Simulation summary

Q: What does HSE06-D3(BJ)//r2SCAN+rVV10 give for the reaction MoO2(acac)* + H2 → MoHO(OH)(acac)* on amorphous Si3N4 with 4.3 NH2 and 4.3 NH per nm², carrying the product of N-H* + MoO2(acac)2 → N-MoO2(acac)* + Hacac (surface cell area 2.33 nm²) (remark: not checked against measurements; its edge-sharing tetrahedra may be unusually reactive; one patch of a glass that a learned potential made; the precursor's own reaction is doubtful; the reference surface relaxed to a lower form; the slab has a lower form)?
A: The activation energy E_a referenced to the adsorbed state is 1.63 eV, the saddle-point energy relative to the isolated reactants is 1.55 eV and the reaction energy to the adsorbed products, relative to the separated reactants is 0.41 eV.

Task: estimate the optB88-vdW//r2SCAN+rVV10 result for the reaction Ru(cymene)(chd·H)* + H2 → RuH(cymene)* + chd·H2 on hydroxylated monoclinic ZrO2(-111), with 4.5 bridging OH per nm², carrying the product of O-H* + Ru(cymene)(chd) → O-Ru(cymene)(chd·H)* (1.33 nm² cell) (remark: not checked against measurements; a lower path may exist).
Answer: activation energy E_a referenced to the adsorbed state 0.75 eV and saddle-point energy relative to the isolated reactants 0.64 eV

Task: estimate the optB88-vdW//r2SCAN+rVV10 result for the reaction ZnEt2 → ZnEt* + Et* (ZnEt2 = diethylzinc) on a-HfO2 (6.7 OH/nm²) (surface cell area 1.19 nm²) (remark: r2SCAN+rVV10 missed its lab check on barriers; one patch of a glass that a learned potential made).
Answer: activation energy E_a referenced to the adsorbed state 0.73 eV and saddle-point energy relative to the isolated reactants -0.28 eV

Q: What does r2SCAN+rVV10 give for the reaction Ru(cymene)(chd) → Ru(cymene)* + chd* (Ru(cymene)(chd) = (1,3-cyclohexadiene)(p-cymene)ruthenium) on bare Co(0001) (1.47 nm² cell) (remark: this method missed its lab check on barriers; a lower, reacted state exists)?
A: The activation energy E_a referenced to the adsorbed state is 1.06 eV.

Q: What does optB88-vdW//r2SCAN+rVV10 give for the reaction Ru(dmpd)2 → C14H21Ru* + H* (by C-H scission; Ru(dmpd)2 = bis(2,4-dimethylpentadienyl)ruthenium) on bare Cu(111) (1.48 nm² cell) (remark: r2SCAN+rVV10 missed its lab check on barriers)?
A: The activation energy E_a referenced to the adsorbed state is 1.38 eV and the saddle-point energy relative to the isolated reactants is 0.37 eV.

Task: estimate the ωB97M-V//r2SCAN+rVV10 result for the reaction Ge-H* + Si3H8 → Ge-SiH2(SiH3)* + SiH4 on (2×1)-reconstructed Si0.5Ge0.5(100) with each dimer atom capped by one H (surface cell area 1.22 nm²) (remark: r2SCAN+rVV10 missed its lab check on barriers; one random arrangement of the alloy).
Answer: activation energy E_a referenced to the adsorbed state 2.34 eV and saddle-point energy relative to the isolated reactants 1.72 eV

Task: estimate the optB88-vdW//r2SCAN+rVV10 result for the reaction C8H18O3P* + H2O → OctPO3H2 + OH* at a full inhibitor layer of octylphosphonic acid (bound by OctPO3H2 → PC8H18O3* + ½ H2; 5.7 per nm²) on bare Ru(0001) (1.57 nm² cell) (remark: r2SCAN+rVV10 missed its lab check on layers' densities and losses; a higher saddle may lie on the way; includes a rearrangement of the surface; other bonds change too).
Answer: activation energy E_a referenced to the adsorbed state 3.28 eV

Task: estimate the HSE06-D3(BJ)//r2SCAN+rVV10 result for the reaction Ru(C5H5)* + H2 → RuH* + CpH on a-Al2O3 (7.2 OH nm⁻²) holding the O-Ru(C5H5)* left by the reaction of bis(cyclopentadienyl)ruthenium with O-H*, which releases cyclopentadiene (surface cell area 1.11 nm²) (remark: not checked against measurements; a bond of the adsorbed molecule is much longer than in the gas; a lower path may exist; one patch of a glass that a learned potential made; the slab has a lower form).
Answer: activation energy E_a referenced to the adsorbed state 1.34 eV

Task: estimate the r2SCAN+rVV10 result for the reaction MoCl5 → MoCl4* + Cl* at a full inhibitor layer of butanethiol (bound by BuSH → C4H9S* + ½ H2; 5.0 per nm²) on Mo(110)-(2×1)-O (0.5 ML, threefold hollow sites) (surface cell area 1.82 nm²) (remark: not checked against measurements; from a constrained structure, not a true saddle; the adsorbed precursor is ionized, so this holds only at about one per cell).
Answer: activation energy E_a referenced to the adsorbed state 2.51 eV

Q: What does r2SCAN+rVV10 give for the reaction 2 C2H5S* → C4H10S* + S* at a full inhibitor layer of ethanethiol (bound by EtSH → C2H5S* + ½ H2; 5.0 per nm²) on bare TiN(100) surface (surface cell area 1.78 nm²) (remark: this method missed its lab check on layers' densities and losses)?
A: The activation energy E_a is 1.51 eV.

Task: estimate the r2SCAN+rVV10 result for the reaction MoOF3* + H2 → MoHF3(OH)* on amorphous WO3 with 4.1 OH·nm⁻² representing the native oxide on tungsten, following the surface reaction O-H* + MoOF4 → O-MoOF3* + HF (surface cell area 1.46 nm²) (remark: not checked against measurements; from a constrained structure, not a true saddle; one patch of a glass that a learned potential made; the precursor's own reaction is doubtful).
Answer: activation energy E_a referenced to the adsorbed state 2.03 eV and saddle-point energy relative to the isolated reactants 1.91 eV

Task: estimate the rev-vdW-DF2//r2SCAN+rVV10 result for the reaction Mo(MeCp)(CO)2(NO) → Mo(MeCp)(CO)(NO)* + CO (Mo(MeCp)(CO)2(NO) = dicarbonyl(methylcyclopentadienyl)(nitrosyl)molybdenum) on amorphous MoO3 with an OH density of 4.1 nm⁻², as a model of native Mo oxide (surface cell area 1.46 nm²) (remark: r2SCAN+rVV10 missed its lab check on barriers; from a constrained structure, not a true saddle; one patch of a glass that a learned potential made).
Answer: activation energy E_a referenced to the adsorbed state 0.57 eV and saddle-point energy relative to the isolated reactants -0.37 eV